First-principles data

Ti2Cu3Ga (P4/mmm), on the lattice of Ti2Ru3Ga / revTPSS / net magnetization: 0.20 μB per atom
HfS<sub>2</sub>Se<sub>2</sub>V (C2/m, monoclinic) / DFT (r2SCAN) / net magnetization: 0.17 μB per atom
Cl<sub>2</sub>HgMn (C2/m, monoclinic), (010)-plane biaxial strain: +1.6% / TASK / net magnetization: 0.00 μB per atom
Ni<sub>3</sub>Zn (P4/mmm, tetragonal) / SCAN+rVV10 / net magnetization: 0.40 μB per atom
Pd2Co3In3 (P-62m) / PBEsol+SOC / net magnetization: 0.52 μB per atom
Se<sub>8</sub>Sn<sub>3</sub>V (P2/m, monoclinic) / r²SCAN+D3(BJ) / net magnetization: 0.09 μB per atom
CoCu<sub>6</sub>Pt<sub>5</sub> (P-62m, hexagonal) / DFT (PBEsol) / net magnetization: 0.14 μB per atom
Ag<sub>2</sub>NiRu (Fm-3m, cubic) / LDA (VWN) / net magnetization: 0.56 μB per atom
AgCo<sub>2</sub>Ru (P3m1, trigonal), under 3 GPa / OFR2 / net magnetization: 0.78 μB per atom
Co<sub>4</sub>Ni (Immm, orthorhombic), (100)-plane biaxial strain: +2.4% / MS0 / net magnetization: 1.57 μB per atom
CrF<sub>6</sub>Zn (R-3, rhombohedral), uniaxial strain ∥ [0001]: -2.4% / DFT (r2SCAN) / net magnetization: 0.25 μB per atom
MnFe2Al3 (P4/mmm), at 12 GPa / hybrid DFT (HSE06) (remark: doubtful: the run may have ended in a false, metastable or unconverged electronic or spin state) / net magnetization: 0.58 μB per atom
CoGaPtZn (F-43m, cubic) / AM05 (remark: not the ground state) / net magnetization: 0.09 μB per atom
Cr<sub>2</sub>Rh<sub>9</sub>W (P-3m1, trigonal) / optB88-vdW / net magnetization: 0.26 μB per atom
BCoMn (Fmmm, orthorhombic) / DFT (r2SCAN) / net magnetization: 1.06 μB per atom
AgNi<sub>5</sub> (P4/mmm, tetragonal), cell parameters taken from Pd<sub>5</sub>Ag / DFT (r2SCAN) (remark: doubtful: a control may not isolate what it is meant to, or may not be quite as described) / net magnetization: 0.64 μB per atom